DFT results

| Formula | Symmetry | System | Method | Remark | Result |
|---|---|---|---|---|---|
| Zr2TaNbS4Se4 | - | sheet, +1.5% biaxial strain in its plane | rSCAN | doubtful | E_vac − E_F 5.32 eV |
| CuNiAl₃ | P3m1, No. 156 | - | DFT-PBE | - | bulk resistivity × MFP, c direction 18.36 10⁻¹⁶ Ω m² |